Computed values

[r2SCAN with HSE06 band edges] α-Si3N4 (space group P31c, no. 159), P substitutional on Si (P_Si), Wyckoff 6c, CN = 4 (N), d_avg = 1.73 Å, μ_i = μ_i(elemental phase) (remark: not checked against measurements): formation energy with Fermi level in mid gap = 3.00 eV, most stable charge with Fermi level in mid gap = 1 e
[ωB97M-V//ωB97X-D3(BJ)] gaseous IrFCl2, name: dichlorofluoroiridium: Ir 5d share of the orbital emptied by vertical ionization = 66 %, Cl 3p share of the orbital emptied by vertical ionization = 32 %, root-mean-square radius of the orbital emptied by vertical ionization = 1.5 Å